Simulation summary

## Ti3Sn (Cmcm), (010) surface, 10.4 Å film
r²SCAN+D3(BJ) results
calculated energy gap: 0.00 eV